Calculations on Mg/W-codoped ZrO₂ in the antipolar Pbca phase, 6.25 cation% Mg and 6.25 cation% W (zero external stress, random alloy modelled by one Zr₂₈Mg₂W₂O₆₄ SQS) with r²SCAN+rVV10 yield a CN_eff(O) of 3.3 and a mean bond length of oxygen atoms of 2.125 angstrom.